DFT results

compound & case & method & remark & initial-state contribution to the As 3d core-level shift relative to the perfect crystal [eV] \\
\hline
AlAs & Al vacancy (V$_{Al}$), charge -3, atom: As with 3 Al at 2.40 to 2.41 Å, 2.2 Å from the defect & r²SCAN ΔSCF & such values missed their lab check & -1.70 \\